Calculated properties

According to the study of adsorption in HSE06+D4 (starting from r2SCAN's structures), the (10-10) surface of Ta2GaC MAX phase (P63/mmc) has an adsorption energy of O by HSE06+D4 of -1.41 eV.
According to HSEsol, monoclinic BaMg7Cd16Se16S8 (Pm) has a volume of 26.6 Å³/atom.
At the r²SCAN level, Zr5NbC6 (C2/m) shows an energy of formation of -0.96 eV/atom.
According to r2SCAN+rVV10, the (-111) surface of triclinic Zn3Al2Te6 (P1) has a surface energy of 0.56 J/m2.
At the r²SCAN level, tetragonal AgAlGeSe4 (I-4) shows a net moment of 0.00 μB/atom.
At the r²SCAN level, the (20-1) surface of monoclinic ordered CuGaTe0.5Se1.5 (C2) shows a surface energy of 0.42 J/m2.
At the r²SCAN level, CaCo2Ge2 (I4/mmm) shows a volume of 16.0 Å³/atom.
At the r2SCAN+rVV10 level, the (11-1) surface of monoclinic In31TcTe16Se32 (Cm) shows a surface energy of 0.44 J/m2.
At the r2SCAN+U level, zircon-type HoCrO4 (remark: 4f moments left out) shows a net moment of 0.17 μB/atom.
At the r2SCAN with spin-orbit coupling, ΔSCF level, rock-salt CaS (Fm-3m) (ion: Sb3+) shows a Stokes shift of Sb³⁺ of 0.88 eV.
At the r2SCAN+rVV10 level, orthorhombic DyWB4 (Pbam) shows an energy of formation of -0.67 eV/atom.
At the r2SCAN+D4 level, 2H-WS2 (P63/mmc) shows a barrier to sliding of 2.33 meV/Å² and a barrier to sliding, at the harder gap if there are two of 2.33 meV/Å².
At the r²SCAN level, tetragonal TiMnPt2 (P4/mmm) shows a calculated band gap of 0.00 eV.
According to r2SCANh, cubic MnGa26N27 (Fm-3m) (remark: the magnetic order is undecided) has a largest atomic moment of 3.64 μB and a magnetisation of 0.09 T.
At the r2SCAN+D3 level, the (11-20) surface of trigonal AlSiCN (P3m1) shows a semilocal ionisation energy of 5.79 eV and a semilocal electron affinity of 1.91 eV.
According to r2SCAN+rVV10, tetragonal TlInTe2 (I4/mcm) has a density of 7.27 g/cm³, an energy above competing phases of -78 meV/atom and a cohesive energy of 2.98 eV/atom.
At the r²SCAN level, tetragonal NiAl2 (I4/mmm) shows a bulk modulus of 124 GPa.
At the r2SCAN+rVV10 level, trigonal Bi2In2Se5 (P-3m1) shows a bulk modulus of 31 GPa.
According to r²SCAN, orthorhombic TbPt2In (Pnma) has a shear modulus of 35 GPa and a Young's modulus of 96 GPa.
According to r2SCAN+rVV10, the (001) surface of orthorhombic Na2PdSe2 (Cmc21) has a surface energy of 0.34 J/m2.
According to r2SCAN+rVV10, ScZr2N3 (Immm) has a density of 6.35 g/cm³, an energy above competing phases of 2 meV/atom, a cohesive energy of 7.23 eV/atom and a states at Fermi level of 0.25 per eV per atom.
At the r2SCAN+rVV10 level, the (11-20) surface of rhombohedral Ag3SnTe3 (R-3) shows a surface energy of 0.41 J/m2.
According to r²SCAN, the dilute limit of Cu doping in cubic Zr4BN3 (Pm-3m) has a heat of solution of Cu of 1.49 eV, a heat of solution of Cu at saturation of 1.67 eV, a change of volume by one atom of Cu of 6.9 Å³ and an excess of the heat at saturation over that from the element of 0.18 eV.
According to r2SCAN+U, the (01-1) surface of triclinic Ba8Ca7CdMo8F56 (P1) has a surface energy of 0.53 J/m2.
According to r²SCAN, tetragonal Ba3Ir2Ga (P4/mmm) has a shear modulus of 11 GPa and a Young's modulus of 31 GPa.
According to r²SCAN, hexagonal Mg5Rh2 (P63/mmc) has an energy of the cheapest swap of two unlike atoms of 1.48 eV.
According to GGA-PBEsol, the (021) surface of orthorhombic ScGe2 (Cmcm) has a surface energy of 1.30 J/m2.
At the HSE level, Dy3Ag3Bi4 (I-43d) (remark: 4f levels left out) shows a calculated least direct gap of 1.04 eV.
According to GGA-PBEsol, Ca7Ga3N2 (Cmmm) has a shear modulus of 34 GPa and a Young's modulus of 83 GPa.
According to r²SCAN, hexagonal Zr2TiN (P63/mmc) has a mean surface energy of the equilibrium shape of 1.76 J/m², a share of the equilibrium shape on its main form of face of 53.1 %, a flatness of the equilibrium shape of 1, an elongation of the equilibrium shape of 1.08, a sphericity of the equilibrium shape of 0.94 and a formation energy of a 5 nm particle of -0.681 eV per atom.
According to r2SCAN+U, orthorhombic Ba2Fe6O11 (Pnnm) has a net moment of 0.00 μB/atom.
According to r²SCAN, the (110) surface of cubic ordered W0.5Mo0.5 (Fd-3m) has a surface energy of 3.28 J/m2.